InGaZnO4 (amorphous, low density, 5.24 g/cm³), O vacancy (charge +1; the missing O was bonded to 2 In and 1 Ga; nearest metals Ga at 1.8 Å, In at 2.3 Å, In at 2.4 Å, Ga at 3.2 Å and In at 3.4 Å) / r2SCAN (remark: not checked against measurements; a learned potential made the glass; this form is never the stable one in HSE06) / second-moment width √M2 of the full In, Ga and H ESR hyperfine envelope 87.7 mT / standard deviation σ of the entire In, Ga and H hyperfine pattern in ESR after removing the nucleus with the largest contribution 22.8 mT / normalized participation ratio of the spin density (~170-atom cell) 0.034